Calculations on Y-doped, O-deficient tetragonal Hf0.5Zr0.5O2 (P42/nmc) with Y on 6.25% of cation sites and compensating vacancies on 1.56% of O sites (polar-phase (001) in-plane lattice, ε∥ = +1%, this phase in its lowest-energy epitaxial orientation, single quasirandom Hf15Zr15Y2O63 supercell) with DFT (r2SCAN) (remark: the same calculation in r2SCAN+rVV10 missed its lab check; the tetragonal cell is distorted, and is tetragonal only on average) yield a total energy relative to the ferroelectric orthorhombic (Pca2_1) film of 30.3 meV per formula unit.